Q: What does N12 give for Sn substituting for Al in YPd5Al2 (Fmmm) (1 in 8)?
A: The density of states within about 0.4 eV of the Fermi level is 0.273 states/eV per atom.

Task: estimate the r²SCAN result for the (100) surface plane of trirutile-type NiTa₂O₆ (4.7 Å film).
Answer: surface energy 1.29 J/m²

Q: What does rev-vdW-DF2 give for a neutral platinum-on-germanium antisite (3-fold site) in La₃Pt₂Pd₂Ge₄ (Immm, No. 71) (33-atom cell)?
A: The density of states within about 0.4 eV of the Fermi level is 0.653 states/eV per atom.

Q: What does PET-OMat-S+D3(BJ) (machine-learned potential) give for an arsenic dopant on a germanium site in kesterite-type Cu₂ZnGeS₄ (1 in 4)?
A: The substitution energy is 1.54 eV.

Task: estimate the r²SCAN result for an iron dopant on a platinum site in Cu3Au-type TiPt₃ (1 in 24).
Answer: lattice constant a 3.912 Å, mean distance from the doped site to its 12 nearest neighbours 2.730 Å and change in volume per atom -0.646 %

Task: estimate the MACE-MPA-0 (machine-learned potential) result for the (001) surface of ScTiIr (Pnma) (7.7 Å film).
Answer: surface energy 1.58 J/m²

Q: What does DD-RSH-CAM give for ScIn2Ga2N5 (R3m)?
A: The calculated widest gap near the Fermi level is 1.753 eV and the calculated gap between filled and empty levels is 1.753 eV.

Q: What does GGA-PBEsol give for Ta2Nb3Au (Cmmm)?
A: The density of states within about 0.4 eV of the Fermi level is 0.958 states/eV per atom and the energy of mixing from Nb5Au and Ta5Au in the Cmmm structure is 9.143 meV/atom.

Task: estimate the GGA-PBEsol result for the (11-20) surface of Cd2Zn2Se3Te (R3m) (6.3 Å film).
Answer: ionization energy 5.49 eV

Task: estimate the r²SCAN result for a neutral platinum-on-scandium antisite in ScPt₂Zn (I-4m2, No. 119) (36-atom cell).
Answer: density of states within about 0.4 eV of the Fermi level 0.388 states/eV per atom

Task: estimate the r²SCAN+rVV10 result for the neutral barium self-interstitial in BaIrZnIn (R3m, No. 160) (32-atom cell, from the pure elements).
Answer: formation energy 1.11 eV

Q: What does optB88-vdW give for an iron dopant on a nickel site in Ni₄AgIn (F-43m, No. 216) (1 in 16) (remark: doubtful: it includes the strain energy of another functional's geometry)?
A: The substitution energy is 0.25 eV.